Simulation summary

Calculations on intermetallic Cu₆InSn (space group #187) with DFT (PBEsol) yield a lowest optical phonon at the zone centre (negative if imaginary) of 83.77 cm⁻¹, a resistivity from phonons at 300 K (in the basal plane) of 7.188 μΩ cm, a resistivity from phonons at 300 K (along c) of 5.865 μΩ cm, an electron-phonon coupling constant λ of 0.315 and an electrons' mean free path at 300 K of 13.74 nm.
With MS2, we obtain for intermetallic WRuAl (space group #107) a theoretical band gap of 0.00 eV.